DFT results

Within DFT (r2SCAN), monoclinic NaSr2ReO6 in P21/c is found to have an effective hole mass parallel to b of 7.2 m_e, a hole effective mass mh* at 16° from [001] of 27 m_e and an effective hole mass along a direction tilted 16° from the normal to the b–c plane of 39 m_e.

monoclinic Ag3OsCl2F6 in C2/m was studied in DFT (r2SCAN), where its hole eff. mass (19° from [101]) equals 1.5 m_e, its effective hole mass parallel to b equals 2.0 m_e and its hole eff. mass (33° from [10−1]) equals 10 m_e.

Ba5Sb2O9(O2) in C2/c was studied in DFT (r2SCAN), where its effective hole mass parallel to b equals 3.1 m_e and its hole eff. mass (a direction) equals 4.2 m_e.

triclinic C13H22N2O2 in P-1 was studied in r²SCAN+rVV10, where its hole eff. mass (a direction) equals 2.7 m_e.

rhombohedral Li3CmTe3 in R-3 was studied in r²SCAN+rVV10, where its effective mass of holes in the a–b plane equals 1.6 m_e and its hole mass parallel to the c-axis equals 0.33 m_e.

Within r²SCAN+rVV10, triclinic LiCe2I6 in P-1 is found to have a hole effective mass at 21° from the b axis of 37 m_e.

Within DFT (r2SCAN), Na2CrHf2S6 in C2/m is found to have an effective hole mass parallel to b of 2.1 m_e, a mh* (2° from a) of 4.0 m_e and an effective mass of holes at 2° to the ab-plane normal of 17 m_e.

Within r²SCAN+rVV10, Rb2CoPd2S4 in Fmmm is found to have a hole eff. mass (a direction) of 10 m_e and a hole mass parallel to the c-axis of 45 m_e.

rhombohedral Y6AmO12 in R-3 was studied in DFT (r2SCAN), where its effective mass of holes in the a–b plane equals 18 m_e and its hole mass parallel to the c-axis equals 4.5 m_e.

triclinic CsPO2S in P-1 was studied in r²SCAN+rVV10, where its hole eff. mass (20° from [10−1]) equals 5.2 m_e, its hole eff. mass (19° from [011]) equals 6.0 m_e and its hole eff. mass (9° from [1−11]) equals 12 m_e.

Within r²SCAN+rVV10, triclinic AgCu2Cl6 in P-1 is found to have a hole eff. mass (5° from [1−1−1]) of 1.1 m_e, a hole eff. mass (18° from [1−11]) of 6.4 m_e and a hole eff. mass (11° from [11−1]) of 19 m_e.

Within r²SCAN+U, monoclinic NaCrW2O8 in P2/c is found to have a hole mass parallel to the c-axis of 5.9 m_e.

Within DFT (r2SCAN), CaCeN2 in R-3m is found to have an effective mass of holes in the a–b plane of 1.2 m_e and a hole mass parallel to the c-axis of 4.0 m_e.

Within r²SCAN+U, monoclinic Cr2Ti2O7 in C2/m is found to have an effective hole mass parallel to b of 1.5 m_e, a mh* (4° from a) of 3.8 m_e and an effective mass of holes at 4° to the ab-plane normal of 25 m_e.

PbFCl-type NdSeF was studied in DFT (r2SCAN), where its effective mass of holes in the a–b plane equals 0.37 m_e and its hole mass parallel to the c-axis equals 7.2 m_e.

Within r²SCAN+rVV10, triclinic C14H12BrNO in P-1 is found to have a hole eff. mass (a direction) of 7.3 m_e.

triclinic MgMn5Cr(PO4)6 in P1 was studied in r²SCAN+U, where its hole eff. mass (20° from [111]) equals 4.6 m_e, its hole eff. mass (12° from [1−1−1]) equals 9.3 m_e and its hole eff. mass (13° from [01−1]) equals 17 m_e.

Within r²SCAN+rVV10, NaAgSn2Cl6 in R3 is found to have an effective mass of holes in the a–b plane of 3.1 m_e and a hole mass parallel to the c-axis of 4.5 m_e.

orthorhombic K2AgCaCl5 in Cmc21 was studied in r²SCAN+rVV10, where its hole eff. mass (a direction) equals 2.1 m_e and its hole mass parallel to the c-axis equals 2.4 m_e.

Ca3AsBr2Cl in P4/mmm was studied in r²SCAN+rVV10, where its effective mass of holes in the a–b plane equals 0.60 m_e and its hole mass parallel to the c-axis equals 0.49 m_e.

Within DFT (r2SCAN), tetragonal lanthanum niobate in I41/amd is found to have an effective mass of holes in the a–b plane of 1.9 m_e and a hole mass parallel to the c-axis of 3.1 m_e.

Within DFT (r2SCAN), Ba3Si4P6 in P21/m is found to have a hole effective mass mh* at 2° from [001] of 0.51 m_e, an effective hole mass parallel to b of 0.53 m_e and an effective hole mass along a direction tilted 2° from the normal to the b–c plane of 0.74 m_e.

triclinic Ba3Te4O11 in P-1 was studied in DFT (r2SCAN), where its effective hole mass along a direction tilted 21° from the normal to the b–c plane equals 5.9 m_e, its hole effective mass mh* at 20° from the b* axis equals 13 m_e and its hole eff. mass (23° from [10−1]) equals 19 m_e.

Within DFT (r2SCAN), orthorhombic La3OsO7 in Cmcm is found to have an effective hole mass parallel to b of 12 m_e, a hole eff. mass (a direction) of 12 m_e and a hole mass parallel to the c-axis of 30 m_e.